Simulation summary

Compound	Space group	Case	Functional	Remark	Result
clean (110) surface of tungsten	-	N atom (in C8H21N2Si; bonded to 2 C and Si, and to W of the surface) of reacted SiH2(NEt2)2 (split into C8H21N2Si (on W) and H (on W)), coverage 0.67 per nm²	r2SCAN on r2SCAN+rVV10 geometries	other products may be lower	Bader charge of N (ground state) -1.48 e; Bader charge of N (with the core hole, counting its charge) -1.33 e; adsorbate's gain of Bader electrons with the core hole (which overstates the charge transfer) 0.72
Zn at an W site in a-W50Si20N30	-	mean over sites	r2SCAN	a learned potential made the glass	Bader charge of Zn 0.59 e; Bader volume of Zn 11.3 Å³; magnetic moment of Zn 0 μB; distance from Zn to its nearest atom 2.00 Å
adsorbed Al(C2H5)3Cl on Al-terminated Ni2Al3(10-11)	-	-	r2SCAN+rVV10//rev-vdW-DF2	the same calculation in rev-vdW-DF2 missed its lab check	formation energy (against Al(s), CH4(g), HCl(g) and H2(g)) 1.34 eV
MgZnO2 (Pmc2₁) with 6.25% In substitution for Zn (1.3×10²¹ cm⁻³)	-	ordered alloy, periodic array of neutral dopants, at the undoped r2SCAN lattice, no spin-orbit coupling	TASK on r2SCAN geometries	not checked against measurements	Fermi level above the conduction band edge (undoped host with as many electrons in rigid bands) 1.021 eV; density of states at the Fermi level (undoped host with as many electrons in rigid bands) 2.3e+21 per eV per cm³
amorphous oxide with a metal composition of In:Ga:Zn = 1:4:1	-	In atom (with a share of the trapped electrons; neighbours O at 2.23, 2.33, 2.41 and 2.53 Å; nearest metal Ga at 3.05 Å; 3.9 Å from the defect) at interstitial H (charge -1; as a hydroxyl; nearest metals Ga at 2.3 Å, Ga at 2.5 Å, Ga at 2.5 Å, Ga at 2.6 Å and Ga at 2.7 Å)	LAK on r2SCAN geometries	such values missed their lab check, which had only other elements; a learned potential made the glass; it may ionize in a larger cell; metals trap two of the electrons, and in HSE06 such forms are almost never as stable as charge +1	quadrupole coupling C_Q of ¹¹⁵In -239 MHz; field-gradient asymmetry η 0.28
gas-phase insertion TaH3Cp2 + SiHCl → TaH2(SiH2Cl)Cp2	-	-	ωB97X-D3(BJ)	-	reaction entropy at 298 K and 1 bar -184.2 J/(mol K); zero-point contribution to the reaction enthalpy 14.3 kJ/mol
bixbyite Sc2O3	-	Mg at the Sc position, on the 24d site with 6 O neighbours at a mean 2.12 Å	r2SCAN	this charge state isn't settled	Bader charge of the Mg atom (defect charge +3) 1.76 e
ordered Ga0.125Al0.875N	No. 8	Mn at the Ga position, an ordered alloy	DD-RSH-CAM	a charge may not be stable; this method missed its lab check	highest stable charge 3 e
Pca2_1 HfO2:(La,Y) with 3.12% La and 3.12% Y on the cation sublattice and 1.56% charge-compensating V_O on the O sublattice	-	stress-free, one quasi-random Hf30LaYO63 cell	r2SCAN+rVV10	-	effective coordination number of La 6.3; mean bond length of La 2.398 Å; effective coordination number of Hf 6.7; mean bond length of Hf 2.129 Å; effective coordination number of Y 6.8; mean bond length of Y 2.263 Å
Sb-doped 2H-WSe2 (P63/mmc) with 1% of Se sites substituted (3.2×10²⁰ cm⁻³)	-	bulk layered crystal, periodic array of neutral dopants, at the undoped r2SCAN+rVV10 lattice, no spin-orbit coupling	r2SCAN on r2SCAN+rVV10 geometries	not checked against measurements	energy of the conduction valley at 0.25 of the way from K to H relative to the band edge (undoped host) 0.255 eV; change on doping in the energy of the conduction valley at 0.25 of the way from K to H relative to the band edge 0.005 eV; depth of the valence valley at K below the valence band edge (undoped host) 0.225 eV; change on doping in the depth of the valence valley at K below the valence band edge -0.053 eV
Nb-doped InGaZnO4 (R3m, 6.25% of In sites, 7.7×10²⁰ cm⁻³)	-	crystal with Ga and Zn in separate layers, periodic array of neutral dopants, at the undoped r2SCAN lattice, site symmetry 3m, no spin-orbit coupling	TASK on r2SCAN geometries	not checked against measurements; another form is close in energy, and other methods may prefer it; dopant states pin the Fermi level, so the carrier count is an estimate	theoretical mean energy of the majority-spin Nb d level in the gap (above the valence band edge) 2.60 eV; theoretical bottom of the majority-spin Nb d level in the gap (above the valence band edge) 2.52 eV; theoretical top of the majority-spin Nb d level in the gap (above the valence band edge) 2.75 eV; filling of the majority-spin Nb d level in the gap 100 %; share on Nb of the majority-spin Nb d level in the gap 77 %
added Pt atom in a-Ru70Ta30	-	relaxed from the largest voids, mean over sites	RPBE on r2SCAN geometries	not checked against measurements; a learned potential made the glass	solution energy (against bulk Pt) -0.48 eV; solution energy at the easiest hop's saddle (against bulk Pt) 1.31 eV
N out-diffusion at the Si-terminated tetragonal WSi2(112) surface	-	the most weakly bound atom of an adsorbed layer of 9.7 N atoms/nm² (8 per cell), with the others left on the surface, from its most stable site 2.15 to 4.3 Å deep to that up to 2.15 Å deep	r2SCAN+rVV10 on rescaled rev-vdW-DF2 geometries	not checked against measurements; the layer reconstructs the surface, and other reconstructions may be lower	overall barrier (without zero-point energy) 0.87 eV
monoclinic HfO2	No. 14	Cu–N complex (Cu_{i}–N_{O}), charge +1, spin 1/2, on the O site with 3 Hf at a mean 2.08 Å, about C1 symmetry, nucleus: Cu with 1 N at 1.90 Å, 3 O at 1.94 to 1.95 Å and 2 Hf at 2.52 to 2.54 Å, part of the defect and with the most spin	HSE06	transition-metal guests' couplings missed their lab check; much of the isotropic part may be the PAW potential's error; the orbital term is left out, and may be large	principal ⁶³Cu hyperfine value (smallest in size) -6.24 MHz; principal ⁶³Cu hyperfine value (middle in size) -15.4 MHz; principal ⁶³Cu hyperfine value (largest in size) -710 MHz; core-polarization part of the isotropic ⁶³Cu hyperfine coupling -168 MHz
amorphous In-Ga-Zn oxide (In:Ga:Zn = 5:1:3)	-	O atom (bonded to 2 In and 2 Zn; 2.70 Å from the defect) at interstitial H (charge -1; as H on metal; nearest metals In at 1.8 Å, In at 1.9 Å, Zn at 2.7 Å, Zn at 3.4 Å and In at 3.4 Å)	HSE06 on r2SCAN geometries	such values missed their lab check; a learned potential made the glass; usually not the lowest form at this charge; includes a lasting rearrangement of the glass	quadrupole coupling C_Q of ¹⁷O 2.93 MHz
gas-phase dissociative electron attachment e⁻ + Te(NEt2)(OH) → Te(NEt2) + OH⁻	-	-	B2GP-PLYP-D3(BJ)//ωB97X-D3(BJ)	not checked against measurements	thermochemical threshold energy at 0 K 0.92 eV
bare α-Al2O3(1-102)	-	ordered monolayer of the amine C18H39N (R-NH2 → RNH2*, R = octadecyl), 4.11 molecules per nm², 1 per cell	r2SCAN+rVV10 on rev-vdW-DF2 geometries	this kind of calculation missed its lab check; such changes were mostly too negative	change in work function on coating (the step in the vacuum level, with no band bending) -2.17 eV
BAs	No. 216	O substituting for As at the B core of a 90° Shockley partial, Burgers vector 1/6⟨112⟩, line along ⟨110⟩, glide plane (111), core structure: glide set, with the double-period reconstruction, one defect per 13.5 Å of line	HSE06 on r2SCAN geometries	not checked against measurements; an electronic state is unsure	most stable charge state (at the core, Fermi level at mid-gap) 1 e; most stable charge state (in the bulk, Fermi level at mid-gap) 0.00 e; transition level above the bulk valence band (+1/0, in the bulk) 0.44 eV; transition level above the bulk valence band (0/-1, in the bulk) 0.98 eV
AlN(10-10) slab, otherwise clean	-	reaction OH* → O* + H* (decomposition of an adsorbed fragment; the group's H moves to a surface N atom that is three or more bonds from its site, and its O atom bonds to a surface Al atom that is two bonds from its site) at two bonded surface atoms (Al-OH and N-H), 1.23 nm² cell	rev-vdW-DF2//r2SCAN+rVV10	not checked against measurements	reaction energy 0.10 eV
SiO2/4H-SiC(1-100) stack	-	interstitial C (charge -1; spin moment 1 μB; 0.9 Å into the 4H-SiC from the interface; nearest its centre are C at 0.0 Å, C at 1.5 Å and C at 1.6 Å) in a stack	PBEsol on HSE06 geometries	atoms' shifts narrowly missed their lab check; one small model of the interface; includes a wider rearrangement of the stack; atoms move off their sites	initial-state Si 2p binding-energy shift caused by the defect (one atom 2.7 Å from the defect's centre) -1.45 eV; initial-state Si 2p binding-energy shift caused by the defect (one atom 2.8 Å from the defect's centre, the lower in value of 2 sorts there) -0.49 eV; initial-state Si 2p binding-energy shift caused by the defect (one atom 2.8 Å from the defect's centre, the higher in value of 2 sorts there) -0.25 eV; initial-state C 1s binding-energy shift caused by the defect (one atom 3.0 Å from the defect's centre) -0.53 eV; initial-state Si 2p binding-energy shift caused by the defect (mean over 2 atoms 3.0 Å from the defect's centre) -0.34 eV; initial-state Si 2p binding-energy shift caused by the defect (mean over 2 atoms 3.1 Å from the defect's centre) -0.23 eV
α-cristobalite SiO2(101) with 4.9 single silanols per nm²	-	etch step (*O)SiF3 + ClF3(g) → *OClF2 + SiF4(g) (ClF3 breaking the last Si-O back bond; once the site has reacted with 2 HF), 1.63 nm² cell	RPBE//r2SCAN+rVV10	not checked against measurements	adsorption energy before reaction (negative if bound) 0.13 eV; reaction energy (from the separated reactants to the separated products) -0.14 eV; reaction energy (from the separated reactants to the separated products, at the best site found) -0.50 eV; reaction energy (from the separated reactants to the adsorbed products, before desorption) 0.18 eV
dissociation of adsorbed CH3CH2OH into adsorbed CH3CH2O and H on Ir(111) at an EtCp precoverage of 1.9 nm⁻²	-	1.61 nm² cell	optB88-vdW//rev-vdW-DF2	the same calculation in rev-vdW-DF2 missed its lab check on clean surfaces' barriers; any barrier to entering the layer is left out	energy of the transition state relative to the gas-phase reactant -0.05 eV
Sn impurity at the coincidence interface of (110)-oriented Mo and (0001)-oriented Ti	-	one solute atom per 1.05 nm², matched at 15:14 surface cells, rotated by 0.4°, Ti strained by 1.4% and -0.6%	RPBE	not checked against measurements; an idealized interface, with no sites tried inside the Ti; the partner has distorted; a lower, rearranged form isn't counted	segregation energy from a substitutional site in bulk Mo (negative if bound) (most stable site) -0.59 eV
BSG (Si30B8O72, B:Si = 4:15)	-	one triplet O2 molecule, at one cell's lowest site, centred 3.15 Å from the nearest atom of the undisturbed glass, closest contact O to O 3.07 Å	PBE0-D3(BJ) on r2SCAN+rVV10 geometries	not checked against measurements; the glass is a bond-switching model; the search can miss sites where the gas takes an electron or reacts	solution energy (from the free gas, negative if bound) -0.22 eV
cubic BN	-	Zn interstitial, in the lowest form on its migration path	HSE06	not checked against measurements	lowest principal value of the elastic dipole (positive if it expands the crystal) (charge 0) 38.2 eV; middle principal value of the elastic dipole (positive if it expands the crystal) (charge 0) 43.8 eV; highest principal value of the elastic dipole (positive if it expands the crystal) (charge 0) 73.4 eV
single Mg atom adsorbed on Si(111) with a monolayer of F (one atop each top-layer Si atom)	-	-	PBEsol	the same calculation in r2SCAN+rVV10 missed its lab check on barriers; an idealized termination	hopping diffusion barrier in the easiest direction 0.445 eV
reaction Mo((CH3)3CN)2(N(CH3)2)2* → Mo((CH3)3CN)2(CH3NCH2)(N(CH3)2)* + H* on Mo(321) precovered with 16.2 B per nm²	-	1.67 nm² cell	harmonic transition-state theory on rev-vdW-DF2	this method missed its lab check on clean surfaces' barriers; the barrier may be far too high, as the path may not begin at the reactant's lowest pose; only an estimate, as no saddle converged; may be too fast, as any rise to the separated fragments isn't counted	log10 of the reaction probability per collision from the gas (300 °C) 0.0
EtOH adsorbed on hydroxylated tetragonal SrTiO3(001), SrO-ended, with 3.3 OH that bridge two Sr and 3.3 lattice OH per nm²	-	coverage 0.83 per nm², intact	RPBE-D3//r2SCAN+rVV10	not checked against measurements; the real surface's reconstruction is left out; the surface is metastable, as it has a lower form; at best metastable, as a reacted form is lower in r2SCAN+rVV10	adsorption energy (negative if bound) -0.98 eV
cubic In2O3 (space group Ia-3) in which Si replaces 1.56% of the In atoms (4.8×10²⁰ cm⁻³)	-	periodic array of neutral dopants, site beside 6 O, at the undoped r2SCAN lattice, site symmetry -3, no spin-orbit coupling	r2SCAN	the same calculation in HSE06 missed its lab check; another form is close in energy, and other methods may prefer it	Fermi level above the valence band edge 2.447 eV; rise of the absorption edge 0.809 eV; optical effective mass of the electrons 0.330 m_e; unscreened plasma energy 1.41 eV
Si on Ga's site with added H near the interface of Si3N4 on the polar faces of GaN	-	3.3 Å into the GaN from interface 1, the Ga face, (0001), of GaN against Si3N4	HSE06	one site in one model; not checked against measurements	binding energy (positive if bound) relative to interstitial H 4.9 Å into the GaN (Fermi level at the CBM of GaN) 0.75 eV
amorphous Ga-Zn oxide (Ga:Zn = 5:1)	-	Ga atom (bonded to 4 O; 3.92 Å from the defect) at an O vacancy (charge +2; the missing O was bonded to 3 Ga; nearest metals Ga at 2.2 Å, Ga at 2.3 Å, Ga at 2.4 Å, Ga at 2.9 Å and Ga at 3.3 Å)	r2SCAN	not checked against measurements; a learned potential made the glass; without the cell's charged background, about 0.2 eV higher per unit of positive charge; with the core hole its sign may differ	initial-state Ga 1s binding-energy shift (relative to its element's mean in the defect-free film) 0.85 eV; initial-state Ga 1s binding-energy shift (relative to the same atom without the defect) 0.37 eV
MFM capacitor at V = 0 (film: Pca21 Hf0.5Zr0.5O2 (001), both electrodes: IrO2 (100) with O termination)	-	8 cation planes thick, ordered alloy, rutile IrO2 strained to fit the film, abrupt single-domain model, polarization counted from cubic fluorite, with 1/2 O added and 1/2 H added for each outermost cation at its top interface, at the bottom electrode	LDA on r2SCAN+rVV10 geometries	the same calculation in r2SCAN+rVV10 missed its lab check; sensitive to spin; includes any change in the interface's bonding	change in the electron barrier on polarization switching (pointing away from the electrode minus toward it) 1.84 eV